DFT results

| Compound | Symmetry | Method | Cell volume per atom [Å³/atom] |
|---|---|---|---|
| Os$_2$ReTa$_2$Zr | Pmma, no. 51 | DFT (r2SCAN) | 16.5 |
| Ir$_5$Ta$_4$P$_5$ | I$\bar{4}$, no. 82 | DFT (r2SCAN) | 17.9 |
| VOsLi$_2$O$_6$ | R3, no. 146 | DFT (r2SCAN) | 9.5 |
| Pa$_2$InBa$_2$CsO$_9$ | Amm2, no. 38 | DFT (r2SCAN) | 16.7 |